Calculated properties

AlN(10-10) with one NH2 adsorbed at each top-layer Al site and one H at each top-layer N site, C atom (bonded to 3 H and Al; C-Al 2.00 Å; one of 2 alike) of intact adsorbed AlMe3, coverage 1.08 × 10¹⁴ cm⁻²
functional: r2SCAN ΔSCF on r2SCAN+rVV10 geometries
remark: not checked against measurements
core-level C 1s binding-energy shift (relative to C bonded to 3 H and Al in gaseous AlMe3): -2.24 eV
initial-state part of the C 1s shift (relative to C bonded to 3 H and Al in gaseous AlMe3): -1.00 eV
final-state (screening) part of the C 1s shift (relative to C bonded to 3 H and Al in gaseous AlMe3): -1.24 eV

the reaction SiH3CH3* → SiH2CH3* + H* on Si-terminated IrSi(011) (axes b < a < c) precovered with 7.6 Si per nm², 1.57 nm² cell
functional: r2SCAN+rVV10//rev-vdW-DF2
remark: not checked against measurements
reaction energy (each species adsorbed separately): -1.19 eV

monoclinic ZrO2 (P21/c), C on O's site, on the O site with 3 Zr neighbours at a mean 2.09 Å, net spin 1 μB at charge +1 and 0 μB at charge 0, in a metastable form at charge 0
functional: DD-r2SCAN
remark: one charge is never the lowest (negative U); the host also self-traps holes; such values missed their lab check
vertical emission energy if radiative (hole capture at charge 0): 2.84 eV
vertical photoionization energy (hole release from charge +1): 4.98 eV

polar orthorhombic (Pca21) HfO2, clamped to the polar phase's (101) plane at +3% biaxial strain, in its own lowest orientation
functional: PBEsol
remark: not checked against measurements
shortest edge of the pseudocubic cell: 5.053 Å
middle edge of the pseudocubic cell: 5.168 Å
longest edge of the pseudocubic cell: 5.250 Å